DFT results

tetragonal polymorph of ZrO$_{2}$ (P42/nmc) with 6.25% of its cation sites taken by Ga and 6.25% by Nb, stress-free, one quasi-random Zr28Ga2Nb2O64 cell by r²SCAN+rVV10 => Q$_{Bader}$(Ga), mean 2.00 e, Q$_{Bader}$(Zr), mean 2.69 e, Q$_{Bader}$(Nb), mean 2.87 e, Q$_{Bader}$(O), mean -1.33 e
Re + Bi system (two neutral atoms in free space), lowest electronic state found by scalar-relativistic r²SCAN => E(HOMO) at a distance of 1.6 Å -4.62 eV, E(HOMO) at a distance of 1.8 Å -5.11 eV, E(HOMO) at a distance of 2 Å -4.41 eV, E(HOMO) at a distance of 2.2 Å -4.29 eV, E(HOMO) at a distance of 2.4 Å -4.21 eV
cyclo[CH(O)CH$_{2}$CHCHCHCH]* + * → cyclo[CCH$_{2}$CH(O)CHCHCH]* + H* over Mo(110) by rev-vdW-DF2 => d$_{TS}$(C-H), breaking bond 1.60 Å, imaginary frequency of the transition state (magnitude, rigid slab) 1043 cm-1, Bader charge on the adsorbate in the transition state (net) -1.81 e, ΔZPE‡ (forward) -0.15 eV
gas-phase reaction Zr(NMe2)3(OEt) → Zr(NMe2)3(OH) + C2H4 by CCSD(T)//PBE0-D3(BJ) (remark: not checked against measurements) => ΔH(298 K) of reaction 60.1 kJ/mol
gas-phase dissociative ionization e⁻ + Rh(acac)(C2H4) → Rh(acac) + C2H4⁺ + 2 e⁻, acac: acetylacetonato by r²SCAN-D4//ωB97X-D3(BJ) (remark: not checked against measurements; a ground state's spin is unsure) => reaction threshold energy from thermochemistry at 0 K 12.31 eV
α-GeTe (space group R3m), interstitial N by DD-RSH-CAM (remark: a charge may not be stable; a lower state may be missing; a further charge may be stable; this method missed its lab check) => lowest thermodynamically stable charge state -3 e
gaseous AlCpH, name: (cyclopentadienyl)hydridoaluminium by ωB97M-V without VV10//ωB97X-D3(BJ) (remark: not checked against measurements) => isotropic static electronic polarizability 13.6 Å3
Ruddlesden-Popper form of Ba$_{3}$Hf$_{2}$O$_{7}$, stress-free, space group I4/mmm, the ideal Ruddlesden-Popper cell's axes a ≤ b by r²SCAN+rVV10 (remark: this method missed its lab check) => soft-mode frequency ω$_{s}$ in the a direction 113 cm-1, soft-mode frequency along the b axis 113 cm-1, wavenumber of the soft transverse optical phonon polarised along c 131 cm-1, relative contribution of the soft mode to the lattice dielectric constant along a 0.18, fraction of the b-axis ionic permittivity due to the soft mode 0.18, fraction of the c-axis ionic permittivity due to the soft mode 0.23
the gas-phase dissociative electron attachment e⁻ + SeI3 → SeI2⁻ + I by B2GP-PLYP-D3(BJ)//ωB97X-D3(BJ) (remark: not checked against measurements) => reaction threshold energy from thermochemistry at 0 K -2.08 eV
the Σ29 (730)[001] symmetric tilt grain boundary in fcc Rh by DFT (r2SCAN) => minimum Rh-Rh distance 2.34 Å
single H substituting for one O in amorphous In–Ga oxide of composition In:Ga = 2:1, charge +1, with H bonded to In at 1.90 Å, In at 2.29 Å, In at 2.33 Å, and 2.61 Å from the nearest O by DFT (r2SCAN) (remark: a learned potential made the glass; this method's wavenumbers just missed their lab check) => highest harmonic wavenumber of H 1156 cm-1, Bader charge of the hydrogen atom -0.48 e
reaction 4 Al3Ti(s) + TiCpCl3(g) → 5 TiC(s) + 11 Al(s) + 1/2 [AlCl3]2(g) + 5/2 H2(g) by optB88-vdW//rev-vdW-DF2 (remark: this method missed its lab check, putting depositions too far uphill) => electronic reaction energy ΔE$_{r}$ -2.92 eV, thermodynamic driving force as ΔG of reaction at 200 °C, each gas at 1 bar -4.77 eV, thermodynamic driving force as ΔG of reaction at 300 °C, each gas at 1 bar -5.02 eV, thermodynamic driving force as ΔG of reaction at 400 °C, each gas at 1 bar -5.27 eV
amorphous phase of InGaZnO$_{4}$ (3 K/ps quench), O atom (bonded to 1 In, 2 Ga and 1 Zn at 1.88 to 2.41 Å), defect-free, quenched sample 8 by HSE06 on r²SCAN geometries (remark: such values missed their lab check; a learned potential made the glass) => C_Q(¹⁷O) 4.33 MHz
SiF2CH3 adsorbed on Si-terminated NiSi2(111) by rev-vdW-DF2 => net atoms-in-molecules (AIM) charge of the adsorbate -0.02 e, work function shift on adsorption at 1 adsorbate per 1.15 nm² 0.03 eV, ω$_{max}$ of the adsorbate (harmonic) 3029 cm-1
second intermediate in the aqueous cleavage of the Al-O bond of [Al(OH)3-OSi(OH)3]⁻ (a cluster model of a silicate of Al) by HF with H3O⁺, 3 further explicit waters, etchant at 1 mol/L, its parts already together, a path on which the metal first binds the new group; at this point: with the bond whole and a new group other than water on the metal by ωB97M-V/SMD//B3LYP-D4 => WBI of the Al–O bond to the leaving group 0.35, IAO partial charge of the central Al 1.53 e, leaving-oxygen IAO charge -0.88 e, bond order (Wiberg) of the new Al–F linkage 0.51
amorphous Si$_{3}$N$_{4}$ with surface densities of 4.3 NH$_{2}$ and 4.3 NH per nm², reaction [C5H7O2]* + Hf(MeCp)2Me2 → Me* + [C5H7O2]Hf(MeCp)2Me (Hf(MeCp)2Me2 = dimethylbis(methylcyclopentadienyl)hafnium) at a full inhibitor layer of acetylacetone (enol) (bound by Hacac + NH2* → C5H7O2* + NH3; 3.4 per nm²), less one molecule per cell,, 1.16 nm² cell, gas at 10 Pa by transition-state theory on rev-vdW-DF2//r²SCAN+rVV10 (remark: not checked against measurements; from a constrained structure, not a true saddle; its edge-sharing tetrahedra may be unusually reactive; one patch of a glass that a learned potential made; the final products' energy is unknown; the slab has a lower form; with estimated vibrations) => log₁₀ of the net reaction rate per surface site (s⁻¹) at 150 °C, side reactions ignored -43.3, log₁₀ of the net reaction rate per surface site (s⁻¹) at 250 °C, side reactions ignored -35.7, log₁₀ of the net reaction rate per surface site (s⁻¹) at 350 °C, side reactions ignored -30.5
polar orthorhombic (Pca21) ZrO2 with Y on 6.25% of the cation sites, Ce on 3.12% of the cation sites and compensating vacancies on 1.56% of the O sites, stress-free, one quasi-random Zr29Y2CeO63 cell, uniform polarization reversal with oxygen crossing the cation planes, through Pbcm by DFT-PBEsol (remark: not checked against measurements) => polarization reversal barrier 136.4 meV per formula unit, energy difference between the reversed and initial states at fixed dopant positions 12.6 meV per formula unit, spontaneous polarization P$_{s}$ (half the switched charge along c) 68.3 μC/cm2
aqueous oxidation of the Si-H bond of SiH-H on an edge of a ten-atom cage cut from silicon and capped with H, as on a (100) face (a cluster model of silicon) by H2O2, 3 further explicit waters, etchant at 1 mol/L, multistep oxidation by ωB97M-V/SMD//B3LYP-D4 (remark: this method missed its lab check) => complexation free energy at 25 °C (reactant complex minus separated reactants) 29.4 kJ/mol, Gibbs free energy of the intermediate (adduct) relative to the separated reactants at 25 °C 103.2 kJ/mol, relative free energy ΔG of transition state 2 (H–O formation with rupture of Si–H and O–O) at 25 °C with the separated reactants taken as zero 137.2 kJ/mol, relative Gibbs energy of the post-reaction complex (25 °C, separated reactants as zero) -388.4 kJ/mol
Pca2_1 ZrO$_{2}$ (111) slab in vacuum (5 cation layers), polar axis c, bare by r²SCAN+rVV10 (remark: not checked against measurements) => mean cation–anion bond length in cation layer 1 (numbered from the positively polarized face) 2.111 Å, mean cation–anion bond length in cation layer 2 (numbered from the positively polarized face) 2.139 Å, mean cation–anion bond length in cation layer 3 (numbered from the positively polarized face) 2.140 Å, mean cation–anion bond length in cation layer 4 (numbered from the positively polarized face) 2.140 Å, mean cation–anion bond length in cation layer 5 (numbered from the positively polarized face) 2.123 Å
gaseous MoEtCl4⁻, triplet, anion of: tetrachloro(ethyl)molybdenum by r²SCAN-D4//ωB97X-D3(BJ) (remark: the singlet is spin-contaminated, so the true gap is probably about twice this) => electronic energy of the singlet state with respect to the triplet state 0.39 eV
an N vacancy near the interface of SiO2 on Si3N4, 4.6 Å into the amorphous Si3N4 from interface 1, at a site bonded to 3 Si by TASK (remark: one site in one model; the same calculation in HSE06 missed its lab check) => 0/-1 trap level above the valence band edge of amorphous Si$_{3}$N$_{4}$ 3.17 eV, -1/-2 trap level above the valence band edge of amorphous Si$_{3}$N$_{4}$ 3.06 eV
fluorinated α-Al$_{2}$O$_{3}$(0001) with 15.3×10¹⁴ F/cm², ligand transfer F* + BCl3 → Cl* + BFCl2, which hands Cl to a top Al atom (originally bonded to 3 O and 3 F), 1.37 nm² cell by RPBE//r²SCAN+rVV10 (remark: not checked against measurements; a surface atom is also pulled from its site) => energy change from the separated reactants to the products as adsorbed, desorption not included 1.69 eV
monoclinic hafnium dioxide, B-on-Hf substitution, charge -1, B relaxed off the site, like an interstitial beside a vacancy, no free-carrier scattering, 1e20 defects/cm³ by PBEsol (partly with r²SCAN force constants) + T-matrix and Boltzmann transport (remark: the same calculation in r2SCAN missed its lab check on dopants that give free carriers; the defect's scattering is probably a little low; the host's anharmonic force constants fit less well than usual) => average phonon-defect scattering rate at 1.5 THz due to force-constant changes only 16 ns⁻¹, average phonon-defect scattering rate at 2 THz due to force-constant changes only 68 ns⁻¹, average phonon-defect scattering rate at 3 THz due to force-constant changes only 99 ns⁻¹, average phonon-defect scattering rate at 4 THz due to force-constant changes only 92 ns⁻¹, average phonon-defect scattering rate at 6 THz due to force-constant changes only 110 ns⁻¹, average phonon-defect scattering rate at 8 THz due to force-constant changes only 120 ns⁻¹
3C-carborundum (space group F$\bar{4}$3m), Mg-on-C substitution by DFT (r2SCAN) (remark: this charge state isn't settled) => r$_{min}$(Mg–C), charge state q = 0 2.11 Å, magnesium displacement from the lattice site in the 0 charge state 1.33 Å
single Ag atom on freestanding pristine monolayer SnS$_{2}$ in the 1T phase, where it lands, in a periodic sheet of 48 atoms by HSE06+rVV10 on r²SCAN+rVV10 geometries (remark: the spin state depends on the k-mesh) => ε$_{HOMO}$ relative to E$_{vac}$ on the atom's side -5.05 eV, lowest unoccupied level relative to vacuum on the atom side -4.76 eV
cubic yttrium(III) oxide, O–H complex (O$_\text{i}$–H$_\text{i}$), charge -1 by DFT (r2SCAN) (remark: such values missed their lab check) => O 1s binding energy shift relative to defect-free bulk in the initial-state approximation (single atom 0.5 Å from the defect centre) -0.03 eV, O 1s binding energy shift relative to defect-free bulk in the initial-state approximation (single atom 1.9 Å from the defect centre) -0.23 eV, O 1s binding energy shift relative to defect-free bulk in the initial-state approximation (single atom 2.5 Å from the defect centre) -0.50 eV, O 1s binding energy shift relative to defect-free bulk in the initial-state approximation (single atom 2.7 Å from the defect centre) -0.47 eV, initial-state E$_{B}$(defective) − E$_{B}$(pristine) for O 1s, averaged over 2 atoms 2.9 Å from the defect center -0.53 eV, O 1s binding energy shift relative to defect-free bulk in the initial-state approximation (single atom 3.2 Å from the defect centre) -0.45 eV
cubic aluminium phosphide, Cu-on-Al substitution, charge -2, no free-carrier scattering, 1e20 defects/cm³ by PBEsol (partly with r²SCAN force constants) + T-matrix and Boltzmann transport (remark: the same calculation in r2SCAN missed its lab check on dopants that give free carriers) => κ$_{lat}$ at 300 K with the defects modeled as pure mass disorder 57.4 W m⁻¹ K⁻¹
elemental silicon (Si) (space group P6$_{3}$/mmc), S substituting for Si at the I3-type (T2) stacking fault on the (0001) plane, charge 0, relative to its site in the bulk by r²SCAN (VASP) (remark: not checked against measurements) => segregation energy in a hexagonally stacked layer 1.2 Å from the fault centre 0.107 eV, segregation energy in a cubic-stacked layer 2.0 Å from the fault centre -0.015 eV, segregation energy in a cubic-stacked layer 4.3 Å from the fault centre 0.016 eV, segregation energy in a hexagonally stacked layer 5.1 Å from the fault centre 0.174 eV, segregation energy in a hexagonally stacked layer 13.8 Å from the fault centre 0.007 eV
the aqueous conversion of [Fe(C6H4O2)(OH)(H2O)3] (distorted octahedral, sextet, ligand bound by 2 phenolic O) to [Fe(C6H5O2)(OH)2(H2O)3] (octahedral, sextet, ligand bound by 1 phenolic O, protonated at phenolic O), balanced by liquid water; ligand, in any protonation state: catecholate by r²SCAN-D4/SMD//B3LYP-D4 with no outer waters (remark: not checked against measurements) => ΔG° at 25 °C 24.8 kJ/mol
[AsO$_{2}$(C$_{2}$H$_{3}$O$_{2}$)(OH)]⁻ in aqueous solution, distorted tetrahedral, singlet, ligand bound by 1 carboxyl O; ligand, in any protonation state: acetate by ωB97M-V/SMD//B3LYP-D4 with no outer waters => E(HOMO) -10.432 eV, lowest unoccupied molecular orbital (LUMO) energy (state may be diffuse) 0.751 eV, solvation free energy (continuum model) -311.0 kJ/mol, electric dipole moment μ (centre-of-mass origin) 9.55 D
Ir(111) surface with a 1/4 ML (2×2) oxygen overlayer in fcc hollow sites, O atom (bonded to H and C; donating an H bond to O) of intact adsorbed HCOOH, coverage 0.98 per nm² by RPBE ΔSCF on r²SCAN+rVV10 geometries => O 1s binding energy (referenced to the Fermi level, calibrated to one measured line) 533.16 eV
gas-phase reaction Zr(nBu)(NMe2)3 → Zr(NMe2)3 + nBu by a collision-limit estimate on ωB97M(2)//PBE0-D3(BJ) (remark: not checked against measurements) => log10 of an upper bound on the high-pressure rate constant in s⁻¹ at 200 °C -12.3, log10 of an upper bound on the high-pressure rate constant in s⁻¹ at 300 °C -6.6, log10 of an upper bound on the high-pressure rate constant in s⁻¹ at 400 °C -2.6